crystal & space group & theory & result \\
\hline
TaAu2 & P6/mmm & G0W0@r2SCAN & inelastic lifetime τ of 2 eV electrons in the G0W0 approximation 5.2 fs; electron inelastic mean free path λ at 2 eV in the G0W0 approximation 2.8 nm; electron inelastic mean free path λ at 5 eV in the G0W0 approximation 1.3 nm; inelastic lifetime τ of 2 eV holes in the G0W0 approximation 8.3 fs; inelastic mean free path (IMFP) of 2 eV holes from G₀W₀ 5.7 nm \\
ZnAs2Cl2 & R-3m & r2SCAN with the gap of HSE06, with independent particles & imaginary part of the film's refractive index at 193 nm 1.39; film n at 193 nm 2.10 \\